* (001)-oriented orthorhombic Pd4Ag surface (space group Immm, #71), 13.8 Å film: PBEsol theoretical band gap 0.00 eV
* monoclinic Y4Ge7 (space group P2_1, #4), neutral Vac_Ge center (site 3 of 4), 44-atom cell, Y-rich: SOGGA (remark: doubtful: it includes the strain energy of another functional's geometry) E_f -0.56 eV
* triclinic Cs2Rb2K4PdPt3Te8 (space group P1, #1): HSE06 theoretical band gap 1.48 eV
* Cs3RbHg2Sn2 (space group Pm), K substituting for Rb, 1 in 4: MACE-MPA-0 (machine-learned potential) substitutional energy 0.00 eV
* (001)-oriented monoclinic Fe2Ni5 surface (space group C2/c, #15), 12.7 Å film: r2SCAN+rVV10 vacuum work function 4.41 eV
* MgAg2InF7 (space group Imma), Tl substituting for In, 1 in 4: PBEsol substitutional energy 2.85 eV
* LaGeI (space group P-3m1), neutral Ge interstitial, 24-atom cell: r2SCAN+D3(BJ) largest host-atom relaxation distance 1.278 Å
* orthorhombic Pt3Pd13 (space group Amm2, #38), Au_Pd center (site 2 of 7), 1 in 26: r2SCAN-L density of states within about 0.4 eV of the Fermi energy 1.644 states/eV per atom